Calculated properties

Formula	Symmetry	Method	Θ$_{D}$ (elastic) [K]
Mo1 N2 Ta1	Pmma	DFT (PBEsol)	615.1